{"formula": "AlPb2TaO6", "sg": "Fm-3m", "case": "on the lattice of ScPb2TaO6", "xc": "r2SCAN", "mean nearest-neighbor separation [Å]": 2.200, "avg. NN distance at the Al site (6 neighbors) [Å]": 2.028}
{"formula": "trigonal HfZrN2", "sg": "P-3m1", "case": "uniaxially strained by +1.5% along [11-20], zero transverse strain", "xc": "r2SCAN", "mean nearest-neighbor separation [Å]": 2.267, "min. N–1NN distance [Å]": 2.255, "maximum first-shell N–neighbour separation r_max [Å]": 2.314}
{"formula": "monoclinic Ni3Cu3Sn2", "sg": "Pm", "case": "+3% biaxial (001) strain at constant perpendicular cell length", "xc": "PBE", "mean nearest-neighbor separation [Å]": 2.634, "min. Sn–1NN distance [Å]": 2.681, "maximum first-shell Sn–neighbour separation r_max [Å]": 2.881}
{"formula": "orthorhombic ScNbN2O", "sg": "Cmmm", "case": "uniaxially strained by +2% along [010], zero transverse strain", "xc": "PBE", "mean nearest-neighbor separation [Å]": 1.973, "min. Sc–1NN distance [Å]": 1.888, "maximum first-shell Sc–neighbour separation r_max [Å]": 1.888}
{"formula": "tetragonal TaTiRu2", "sg": "P4/mmm", "case": "[110], [001] shear strain component = +3%", "xc": "r2SCAN", "mean nearest-neighbor separation [Å]": 2.672, "min. Ru–1NN distance [Å]": 2.672, "maximum first-shell Ru–neighbour separation r_max [Å]": 2.726}
{"formula": "orthorhombic ZrTaC2", "sg": "Pmm2", "case": "-2.25% biaxial (001) strain at constant perpendicular cell length", "xc": "PBEsol", "mean nearest-neighbor separation [Å]": 2.214, "min. C–1NN distance [Å]": 2.205, "maximum first-shell C–neighbour separation r_max [Å]": 2.314}
{"formula": "monoclinic Ti2PtPdSi4", "sg": "Pm", "case": "-3.6% biaxial (100) strain at constant perpendicular cell length", "xc": "PBE", "mean nearest-neighbor separation [Å]": 2.424, "min. Ti–1NN distance [Å]": 2.462, "maximum first-shell Ti–neighbour separation r_max [Å]": 2.961}
{"formula": "NbSe2", "case": "two-dimensional crystal, biaxially strained in plane by +1%", "xc": "r2SCAN", "mean nearest-neighbor separation [Å]": 2.615, "vertical height h between the lowest and highest atoms [Å]": 3.298, "min. Se–1NN distance [Å]": 2.615, "maximum first-shell Se–neighbour separation r_max [Å]": 2.615}
{"formula": "CdGeCl6", "case": "two-dimensional crystal", "xc": "PBEsol", "mean nearest-neighbor separation [Å]": 2.350, "vertical height h between the lowest and highest atoms [Å]": 2.731, "unit-cell parameter a [Å]": 6.326, "avg. NN distance at the Cl site (2 neighbors) [Å]": 2.460}
{"formula": "orthorhombic PtNiSi2", "sg": "Pmn2_1", "case": "[010], [100] shear strain component = +3.38%", "xc": "PBE", "mean nearest-neighbor separation [Å]": 2.360, "min. Pt–1NN distance [Å]": 2.363, "maximum first-shell Pt–neighbour separation r_max [Å]": 2.839}
{"formula": "trigonal Hf2Zr3TiN6", "sg": "P3m1", "case": "-3.6% biaxial (0001) strain at constant perpendicular cell length", "xc": "PBEsol", "mean nearest-neighbor separation [Å]": 2.170, "min. Hf–1NN distance [Å]": 2.171, "maximum first-shell Hf–neighbour separation r_max [Å]": 2.179}
{"formula": "CuInO2", "sg": "P4mm", "case": "on the lattice of CuGaO2", "xc": "PBE+D3(BJ)", "mean nearest-neighbor separation [Å]": 2.062, "avg. NN distance at the In site (4 neighbors) [Å]": 2.307}
{"formula": "MgCd2Zn3Se6", "sg": "P31m", "case": "+2.4% uniaxial strain along [1-100], other dimensions held", "xc": "LDA", "mean nearest-neighbor separation [Å]": 2.468, "min. Cd–1NN distance [Å]": 2.582, "maximum first-shell Cd–neighbour separation r_max [Å]": 2.612}
{"formula": "orthorhombic Ti2Nb2CoRu3", "sg": "Fmmm", "case": "-2.25% biaxial (100) strain at constant perpendicular cell length", "xc": "PBEsol", "mean nearest-neighbor separation [Å]": 2.613, "min. Nb–1NN distance [Å]": 2.613, "maximum first-shell Nb–neighbour separation r_max [Å]": 2.628}
{"formula": "W3Re", "sg": "Pm-3n", "case": "-4.5% biaxial strain in the (001) plane, other dimensions held", "xc": "PBEsol", "mean nearest-neighbor separation [Å]": 2.482, "min. W–1NN distance [Å]": 2.380, "maximum first-shell W–neighbour separation r_max [Å]": 3.017}
{"formula": "monoclinic GaAuS3", "sg": "C2/c", "case": "same cell size and shape as InAuS3", "xc": "PBE", "mean nearest-neighbor separation [Å]": 2.405, "avg. NN distance at the Ga site (6 neighbors) [Å]": 2.678}
{"formula": "cubic Pd3Au", "sg": "Pm-3m", "case": "same cell size and shape as Ag3Au", "xc": "PBE", "mean nearest-neighbor separation [Å]": 2.930, "avg. NN distance at the Pd site (12 neighbors) [Å]": 2.930}
{"formula": "tetragonal Cu2BC2", "sg": "I4/mmm", "case": "same cell size and shape as Li2BC2", "xc": "PBE", "mean nearest-neighbor separation [Å]": 1.711, "avg. NN distance at the Cu site (5 neighbors) [Å]": 2.177}
{"formula": "hexagonal ScMn6Ge6", "sg": "P6/mmm", "case": "uniaxially strained by +3% along [1-100], zero transverse strain", "xc": "PBE", "mean nearest-neighbor separation [Å]": 2.549, "min. Ge–1NN distance [Å]": 2.512, "maximum first-shell Ge–neighbour separation r_max [Å]": 2.743}
{"formula": "Sb3GaSe4Te2", "case": "two-dimensional crystal, biaxially strained in plane by +1%", "xc": "PBE", "mean nearest-neighbor separation [Å]": 2.696, "vertical height h between the lowest and highest atoms [Å]": 7.917, "min. Ga–1NN distance [Å]": 2.437, "maximum first-shell Ga–neighbour separation r_max [Å]": 2.556}
{"formula": "triclinic Ge2Sb2Te5", "sg": "P-1", "xc": "PBEsol", "remark": "doubtful: the cells may differ in a second way, such as a distortion that only some of them made, so their differences needn't come from the stated change", "mean nearest-neighbor separation [Å]": 2.881}
{"formula": "hexagonal Na3Sb", "case": "+2.4% biaxial (11-20) strain at constant perpendicular cell length", "xc": "PBEsol", "mean nearest-neighbor separation [Å]": 3.150, "min. Na–1NN distance [Å]": 3.091, "maximum first-shell Na–neighbour separation r_max [Å]": 3.564}
{"formula": "monoclinic Sc3InGa2N6", "sg": "Cm", "case": "+1.5% biaxial (001) strain at constant perpendicular cell length", "xc": "PBEsol", "mean nearest-neighbor separation [Å]": 2.170, "min. Ga–1NN distance [Å]": 2.112, "maximum first-shell Ga–neighbour separation r_max [Å]": 2.227}
{"formula": "cubic Sr2ZrSnO6", "sg": "Fm-3m", "case": "same cell size and shape as Ba2ZrSnO6", "xc": "PBEsol", "mean nearest-neighbor separation [Å]": 2.243, "avg. NN distance at the Sr site (12 neighbors) [Å]": 2.935}